Zr2TiNb (Fm-3m) was studied in r2SCAN, where its volume per atom equals 20.9 Å3/atom.

Ta2C (Pbcn, No. 60) was studied in r2SCAN, where its ε1 at 633 nm equals 4.3 and its imaginary dielectric function ε2(633 nm) equals 20.

La2RhZn3Ga4 (P-4m2, No. 115) was studied in r2SCAN, where its EFG Vzz (La) equals -3.29 ×10²¹ V/m², its η of the EFG at La equals 0.71, its absolute value of eQV_zz/h at the lanthanum nucleus equals 16.4 MHz, its max. NQR freq. (La) equals 3.32 MHz, its EFG Vzz (Rh) equals -2.30 ×10²¹ V/m² and its η of the EFG at Rh equals 0.00.

InRhTeO6 (P-31c, No. 163) was studied in HSE06, where its calculated minimum vertical gap between the valence and conduction bands equals 2.66 eV, its calculated E_gap with SO coupling equals 2.33 eV and its calculated minimum direct band gap with spin-orbit coupling equals 2.61 eV.

Within r2SCAN, CuMoO4 (P-1) is found to have a ΔE_hull of 16 meV atom⁻¹, an E_coh of 5.11 eV atom⁻¹ and a density of 4.84 g cm⁻³.

AgInCr4Te8 (F-43m, No. 216) was studied in HSE06, where its calculated band gap equals 0.00 eV.

Na3RuO4 (C2/m) was studied in r2SCAN, where its electron mass parallel to the b-axis equals 15 m₀ and its a-axis electron effective mass equals 17 m₀.

Within r2SCAN, Ca5Zn2Sn5 (Immm, No. 71) is found to have a ⟨ε2^inter⟩ (800–2500 nm) of 18.